DFT results

## AlN, complex of substitutional carbon on the nitrogen site and substitutional carbon on the nitrogen site (C_{N}–C_{N}), charge +1, spin 1/2, about Cs symmetry, nucleus: Al with 2 N at 1.82 Å and 2 C at 1.87 to 1.97 Å, 1.87 Å from the atom with the most spin
HSE results
remark: this charge is never the stable one; the isotropic part lacks core polarization
isotropic component of the aluminum-27 hyperfine interaction: -13.1 MHz
²⁷Al dipolar hyperfine coupling b (A∥ = a_iso + 2b): -0.87 MHz

## θ-Al2O3 [C2/m], complex of substitutional magnesium on the aluminum site and an aluminum vacancy defect (Mg_{Al}–Vac_{Al}), charge -1, spin 3/2, on the Al site with 4 O at a mean 1.77 Å and the Al site with 6 O at a mean 1.93 Å, about Cs symmetry, nucleus: Al with 6 O at 1.80 to 1.99 Å, part of the defect, 6.25 Å from the atom with the most spin
r2SCAN on HSE06 geometries results
remark: the ground state is unsure; the isotropic part lacks core polarization
isotropic component of the aluminum-27 hyperfine interaction: -5.34 MHz
²⁷Al dipolar hyperfine coupling b (A∥ = a_iso + 2b): 0.22 MHz